First-principles data

DFT-r2SCAN predicts that an O atom (bonded to 2 Ga and 2 Zn; to 1 In, 1 Ga and 1 Zn without the defect; 3.91 Å from the defect) at interstitial H (charge -1; as a hydroxyl; nearest metals Ga at 2.4 Å, Ga at 2.4 Å, In at 2.6 Å, In at 2.7 Å and In at 2.9 Å) in InGaZnO4 quenched into the amorphous state at 3 K ps⁻¹ (remark: not checked against measurements; a learned potential made the glass; metals trap two of the electrons, and in HSE06 such forms are almost never as stable as charge +1; without the cell's charged background, about 0.2 eV higher per unit of positive charge; with the core hole its sign may differ) has an initial-state contribution to the O 1s binding energy shift from the average over O atoms in the defect-free film of -0.64 eV and a ΔEB(O 1s, initial state) with respect to the same site in the defect-free cell of -0.58 eV.